Calculated properties

- K2B2Se7 (space group C2/c), at 300 K: r2SCAN+rVV10 κL along a in a single 100 nm grain 0.76 W/(m K), lattice thermal conductivity along the b axis within a single 100 nm grain 0.46 W/(m K), phonon thermal conductivity in the c direction inside one 100 nm grain 0.63 W/(m K)
- Ba2O7SrTi2 (space group I4/mmm), holes in the valence band: HSE06 with spin–orbit coupling maximum power factor divided by relaxation time at 300 K 24 ×10¹⁰ W/(m K² s), maximum power factor divided by relaxation time at 600 K 41 ×10¹⁰ W/(m K² s), maximum power factor divided by relaxation time at 900 K 53 ×10¹⁰ W/(m K² s)
- sphene (CaO5SiTi) (space group C2/c), holes in the valence band: r2SCAN with spin–orbit coupling thermopower at 300 K for a doping level of 1e+18 cm⁻³ 725 μV K⁻¹, thermopower at 300 K for a doping level of 1e+19 cm⁻³ 526 μV K⁻¹, thermopower at 300 K for a doping level of 1e+20 cm⁻³ 330 μV K⁻¹, thermopower at 300 K for a doping level of 1e+21 cm⁻³ 148 μV K⁻¹
- GeLi2O4Zn (space group Pc): r2SCAN meta-GGA static k value 6.6
- CaAgScF6 (space group P42nm): r2SCAN meta-GGA rms atomic displacement of silver per Cartesian direction at 298 K 0.153 Å, rms atomic displacement of calcium per Cartesian direction at 298 K 0.115 Å, rms atomic displacement of scandium per Cartesian direction at 298 K 0.105 Å, rms atomic displacement of fluorine per Cartesian direction at 298 K 0.160 Å
- CoCu2La3O9 (space group P-3m1): r2SCAN+U (remark: has imaginary modes; may be too low, without LO-TO splitting) largest phonon frequency in the Brillouin zone 643 cm^-1
- AlNiS7Sm3 (space group P6_3), at T = 600 K: r2SCAN meta-GGA κL along a in a single 100 nm grain 0.73 W/(m K), lattice thermal conductivity along the b axis within a single 100 nm grain 0.73 W/(m K), phonon thermal conductivity in the c direction inside one 100 nm grain 1.1 W/(m K)
- Cl6Fr2V (space group I4/mmm), at T = 300 K: r2SCAN+U+rVV10 median mean free path of heat-carrying phonons 22 nm, median speed of heat-carrying phonons 1.4 km s⁻¹, median phonon scattering time for heat-carrying modes 14 ps
- Si2Ta (space group I4/mmm): r2SCAN meta-GGA electrical resistivity at 300 K 9.8 uOhm cm [lab value: Si2Ta (P6222): resistivity = 46.1 μΩ cm (293 K)]
- BBaCaFO3 (space group Cm), n-type conduction: r2SCAN with spin–orbit coupling thermopower at 300 K for a doping level of 1e+18 cm⁻³ -420 μV K⁻¹, thermopower at 300 K for a doping level of 1e+19 cm⁻³ -228 μV K⁻¹, thermopower at 300 K for a doping level of 1e+20 cm⁻³ -76 μV K⁻¹
- KMo3Se3 (space group P6_3/m), n-type conduction: r2SCAN with spin–orbit coupling (remark: The undoped crystal's own electrons and holes change the coefficient by 10 μV/K or more up to 10²⁰ per cm³ at 300 K, up to 10²⁰ at 600 K and up to 10²¹ at 900 K, and the second set's often at heavier doping and lower temperature too. Those values hang on the overlap, and on giving electrons and holes the same relaxation time. r2SCAN can close a real gap. HSE06 gives these bands no gap) thermopower at 600 K for a doping level of 1e+18 cm⁻³ -2 μV K⁻¹, thermopower at 600 K for a doping level of 1e+19 cm⁻³ -3 μV K⁻¹, thermopower at 600 K for a doping level of 1e+20 cm⁻³ -7 μV K⁻¹, thermopower at 600 K for a doping level of 1e+21 cm⁻³ -10 μV K⁻¹
- CaMg2N2 (space group P-3m1), at 300 K: r2SCAN meta-GGA frequency at 50% cumulative lattice thermal conductivity 134 cm^-1, frequency at 90% cumulative lattice thermal conductivity 324 cm^-1
- CoTa2O6 (space group P42/mnm), at 600 K: r2SCAN+U frequency at 50% cumulative lattice thermal conductivity 73 cm^-1, frequency at 90% cumulative lattice thermal conductivity 290 cm^-1
- Ge5Te6 (space group R-3m): r2SCAN+rVV10 % change in a per 1% change in cell volume 0.21, percent change in lattice parameter c per 1% change in volume 0.58
- fairfieldite (Ca2Mn(PO4)2·2H2O), at T = 300 K: r2SCAN+U frequency at 50% cumulative lattice thermal conductivity 76 cm^-1, frequency at 90% cumulative lattice thermal conductivity 206 cm^-1
- O8Rb2Se2Sr (space group R-3m), holes in the valence band: HSE06 with spin–orbit coupling (remark: The holes are so heavy that they may hop rather than move in bands, which the calculation assumes) maximum power factor divided by relaxation time at 300 K 14 ×10¹⁰ W/(m K² s), maximum power factor divided by relaxation time at 600 K 16 ×10¹⁰ W/(m K² s), maximum power factor divided by relaxation time at 900 K 15 ×10¹⁰ W/(m K² s)